formula & space group & system & theory & longest N–neighbour distance in the first coordination sphere [Å] & average strain perpendicular to the loading direction [%] \\
\hline
orthorhombic Nb2Ti2CN3 & Cmmm, orthorhombic & -2.25% strain applied along the [001] axis & DFT (PBEsol) & 2.236 & 0.696 \\